With DFT-HSE06, we obtain for CoRhZnB in P21 (remark: doubtful: it includes the strain energy of another functional's geometry) an energy of mixing from Rh2ZnB and Co2ZnB in the Cmcm structure of 38.34 meV/atom.